According to DD-r2SCAN, N on O's site next to a vacancy of Al in theta-Al2O3 (C2/m) (in its lowest form at each charge) (remark: the supercell may bias an open shell's anisotropy; not checked against measurements) has a slope of the formation energy with tensile biaxial strain in the (001) plane (charge -2, Fermi level at the valence band top) of 155 meV/% and a slope of the formation energy with tensile strain under uniaxial stress along [100] (charge -2, Fermi level at the valence band top) of -43 meV/%.